First-principles data

Na₄HgP₂ (R3̄m), Hᵢ defect
functional: DD-RSH-CAM
remark: further charges may be stable
transition level above valence band (+1/-1): 1.49 eV
transition level below conduction band (+1/-1): 0.62 eV

Cu₂CdSnTe₃S (Cm), Sb_{Sn} defect
functional: hybrid DFT (HSE06)
transition level above valence band (+1/0): 0.37 eV
transition level below conduction band (+1/0): 0.36 eV

rhombohedral perovskite LAO, N_{O}–V_{O} complex
functional: DFT (r2SCAN)
transition level above valence band (+3/+2): 0.24 eV
transition level above valence band (+2/+1): 1.07 eV
transition level above valence band (+1/0): 2.95 eV
transition level above valence band (0/-1): 3.36 eV

4H-germanium, Hᵢ defect
functional: hybrid DFT (HSE06)
transition level above valence band (+1/-1): 0.27 eV
transition level below conduction band (+1/-1): 0.30 eV

rhombohedral YOF (R-3m), interstitial Y
functional: r²SCAN with HSE06 band edges
transition level above valence band (+2/+1): 4.61 eV
transition level below conduction band (+2/+1): 2.04 eV
transition level above valence band (+1/0): 5.68 eV
transition level below conduction band (+1/0): 0.96 eV

double perovskite Sr₂DyNbO₆, V_{Dy} defect
functional: r²SCAN with HSE06 band edges
remark: 4f levels left out
transition level above valence band (+1/0): 1.44 eV
transition level below conduction band (+1/0): 3.43 eV

AlV₃O₉ (C2/c), Mo_{V} defect, site (0.12, 0.1, 0.18), multiplicity 8, Wyckoff letter f
functional: r²SCAN with HSE06 band edges
transition level above valence band (+1/0): 3.07 eV
transition level below conduction band (+1/0): 0.83 eV

anatase titanium dioxide (I4₁/amd), F_{O} defect
functional: DD-RSH-CAM
remark: further charges may be stable
transition level above valence band (+1/0): 4.65 eV

Al2Se3 (Cc), interstitial Al
functional: hybrid DFT (HSE06)
remark: further charges may be stable
transition level above valence band (+3/+1): 1.28 eV
transition level below conduction band (+3/+1): 1.61 eV
transition level above valence band (+1/-1): 2.40 eV
transition level below conduction band (+1/-1): 0.49 eV

diamond (carbon), As_{C}–Ge_{C} complex
functional: DFT (r2SCAN)
transition level above valence band (+1/0): 4.12 eV

amorphous Ta₂O₅, Coᵢ defect, site average
functional: DFT (r2SCAN)
remark: the same calculation in HSE06 failed its lab check; a learned potential made the glass
transition level above valence band (+4/+3): 0.13 eV
transition level above valence band (+3/+2): 0.96 eV
transition level above valence band (+2/+1): 2.95 eV
transition level above valence band (+1/0): 3.71 eV
transition level above valence band (+4/+2): 0.55 eV

Ba₃MgNb₂O₉ (barium magnesium niobate) (P3̄m1), W_{Nb} defect
functional: r²SCAN with HSE06 band edges
remark: further charges may be stable
transition level above valence band (+1/0): 3.59 eV
transition level below conduction band (+1/0): 0.68 eV